Formula; Symmetry; System; Theory; Remark; Result
InBi2Te4; R-3m; sheet, 2 layers; HISS; -; near-Fermi-level density of states (DOS, window half-width ≈ 0.2 eV) 0.393 states/eV per atom
SrRuNiO6; P312; (11-20) surface, 10.0 Å film; r2SCAN meta-GGA; -; E_surf 0.76 J m-2
BaSrPtZn; R3m; (11-20) surface, 4.4 Å film; SevenNet-0 (machine-learned potential); -; E_surf 0.33 J m-2
SrSi6; Cmcm; Ni replacing Si (site 2 of 3), 1 in 36; r2SCAN+rVV10; -; near-Fermi-level density of states (DOS, window half-width ≈ 0.4 eV) 0.276 states/eV per atom
Y6C2NTe3; C2/m; (010) surface, 5.6 Å film; DFT-LDA; doubtful: it includes the strain energy of another functional's geometry; E_surf 1.62 J m-2
SrAu2Zn2; I4/mmm; -; MACE-MPA-0 (machine-learned potential); -; "elastic stiffness constant C44 20.72 GPa; ν_VRH 0.380"
Au2AgIn2; Pmmn; neutral interstitial In, 30-atom cell, from the pure elements; HSE06 hybrid DFT; doubtful: it includes the strain energy of another functional's geometry; ΔEf 0.63 eV
SrGaSi; P-6m2; (11-20) surface, 4.2 Å film; HSE12s; -; work function 3.48 eV
rocksalt NbC; -; Y replacing Nb, 1 in 27; DFT-LDA; -; near-Fermi-level density of states (DOS, window half-width ≈ 0.4 eV) 0.372 states/eV per atom
Sc3Cu3SiGe2; P31m; Pt replacing Cu, 1 in 9; mBEEF; doubtful: it includes the strain energy of another functional's geometry; substitutional energy -1.51 eV
La2SnO5; Pbam; S replacing O (next to 4 La), 1 in 20; DFT (PBEsol); -; "calculated largest eigenvalue gap in the neighborhood of the Fermi level 1.491 eV; calculated ε(lowest unoccupied) − ε(highest occupied) 1.491 eV"
MgPd3O6; Cmmm; neutral O vacancy (3-fold site), 40-atom cell, from the pure elements; r2SCAN meta-GGA; -; ΔEf 2.03 eV
TaIr8Al27; C2/m; middle pair; r2SCAN+SOC; doubtful: it includes the strain energy of another functional's geometry; energy of the pair relative to the two isolated defects 0.537 eV
ScCuOS; P4/nmm; (101) surface, 13.2 Å film; r2SCAN meta-GGA; doubtful: the cells may differ in a second way, such as a distortion that only some of them made, so their differences needn't come from the stated change; conduction band minimum below the vacuum level 3.12 eV
Sn4GeSi7; P1; Bi replacing Sn (site 2 of 4), 1 in 12; DFT-LDA; -; near-Fermi-level density of states (DOS, window half-width ≈ 0.4 eV) 0.160 states/eV per atom
Sc3Co2Pd; P4/mmm; Ni replacing Co, 1 in 8; r2SCAN meta-GGA; -; "cell parameter a 3.199 Å; c lattice constant 9.603 Å; average distance from the impurity site to the 8 nearest atoms 2.753 Å; relative change in volume per atom 0.311 %"
Au3CuIn2; P4mm; Al replacing In (next to 6 Au and 4 Cu), 1 in 8; r2SCAN meta-GGA; -; "cell parameter a 3.574 Å; c lattice constant 8.463 Å; average distance from the impurity site to the 10 nearest atoms 2.775 Å; relative change in volume per atom -1.830 %"
GeSb2Te4; R3m; Fe replacing Ge, 1 in 4; optB88-vdW; doubtful: it includes the strain energy of another functional's geometry; substitutional energy 1.52 eV
ScIn2S4; Imma; neutral Cu interstitial defect, 28-atom cell, from the pure elements; optB88-vdW; doubtful: it includes the strain energy of another functional's geometry; ΔEf 0.12 eV
ordered Zr0.375Ti0.625Si; Pm; Ag replacing Ti (site 5 of 5), 20% Ag; TPSS; -; near-Fermi-level density of states (DOS, window half-width ≈ 0.4 eV) 0.516 states/eV per atom
VMnRuZn; F-43m; (110) surface, 8.3 Å film; r2SCAN meta-GGA; doubtful; work function 4.67 eV
RuCoNi; Pmm2; -; MACE-MPA-0 (machine-learned potential); without LO-TO splitting; ω_max(Γ) 229 cm^-1
PdAu4Ag3; -; (100) film, about 10 Å thick ({110} on the underlying tetragonal axes), with Cd for the outermost Ag; optB88-vdW; -; work function 4.85 eV
Ag2ZnCl4; I-4; Ga replacing Zn, 1 in 5; GW (G0W0@r2SCAN); -; "calculated largest eigenvalue gap in the neighborhood of the Fermi level 2.154 eV; calculated ε(lowest unoccupied) − ε(highest occupied) 1.412 eV"